First-principles data

Formula, Space group, System, Method, Remark, Result
rhombohedral Li4CdP2 (lithium cadmium phosphide), R-3m, "(11-20) slab, 10.9 Å thin film", GGA-PBE, -, ionization potential 4.3 eV
hexagonal ordered W0.5Mo0.5N, P63/mmc, "N-site S, substituted fraction x = 1/16", r2SCAN meta-GGA, -, density of states within about 0.4 eV of the Fermi level 0.417 states/eV per atom
1T-Nb2CS2, P-3m1, "sheet, 2-layer slab", DFT-LDA, -, work function 5.8 eV
TiSi2, -, "(001) film, about 7 Å thick, with Al for the outermost Si", GGA-PBEsol, -, mean distance to the nearest neighbour 2.535 Å; height between the outermost atoms 5.872 Å; distance from a replaced site to the nearest atom of the rest of the film 2.559 Å
monoclinic SnGe2O6, C2/c, -, rigid-ion Morse (force field), -, volume 14 Å³ per atom
monoclinic SnC3O8, C2, "C-site Ge (site 2 of 2), substituted fraction x = 1/6", GGA-PBEsol, -, lattice constant a 6.135 Å; lattice constant b 6.186 Å; lattice constant c 6.574 Å; mean distance from the doped site to its 4 nearest neighbours 1.753 Å; change in volume per atom 10.17 %
trigonal ordered In0.5Al0.5Sb, P3m1, "Al-site Sn, doped at 1 in 9, biaxially strained by -1.2% in the (0001) plane", PBE+D3(BJ), doubtful: it includes the strain energy of another functional's geometry, substitution energy 0.7 eV
(10-10) 2H-Ge surface, -, "hydrogen-terminated film, 10.4 Å thick", HSE06 hybrid DFT, -, calculated smallest direct gap 1.352 eV